Calculated properties

## Mg3Se2S(21-1) [C2]
r2SCAN+rVV10 results
specific surface energy: 0.7 J m⁻²

## ordered CuSe0.5S0.5(0001) [P-3m1]
r²SCAN results
specific surface energy: 0.0 J m⁻²

## Ca9Bi2Te6 [P21/c], (10-1) surface
r2SCAN+rVV10 results
specific surface energy: 0.5 J m⁻²

## Ta2VB4(112) [Immm]
r²SCAN results
specific surface energy: 2.9 J m⁻²

## CsNb3O6 [P-62m], (0001) surface
r2SCAN+rVV10 results
specific surface energy: 0.4 J m⁻²

## Zn2SnSiP4 [I-4], (211) surface
r²SCAN results
specific surface energy: 0.9 J m⁻²

## K2HfO3(010) [Pnma]
r²SCAN results
specific surface energy: 0.5 J m⁻²

## CsRb2CaH5 [Immm], (120) surface
r2SCAN+rVV10 results
specific surface energy: 0.3 J m⁻²

## SrCa2Ni3Ir3 [P2], (010) surface, no spin
r²SCAN results
specific surface energy: 1.4 J m⁻²

## Al2VO4 [P4122], (211) surface
r2SCAN+U results
remark: may be polar
specific surface energy: 2.0 J m⁻²

## KHTe2O6F2(010) [P-1]
r2SCAN+rVV10 results
specific surface energy: 0.3 J m⁻²

## Y2ZrN3 [P63/mmc], (10-11) surface
r²SCAN results
specific surface energy: 1.8 J m⁻²

## Ta7WSi16(110) [I4/mmm]
r²SCAN results
specific surface energy: 2.3 J m⁻²

## Mg3Cd(O2)F6(02-21) [R-3]
r2SCAN+rVV10 results
remark: may be polar
specific surface energy: 0.8 J m⁻²

## MnCo4Al5(0001) [R-3m]
r²SCAN results
specific surface energy: 1.9 J m⁻²

## V2W(011) [Fmmm]
r²SCAN results
specific surface energy: 3.1 J m⁻²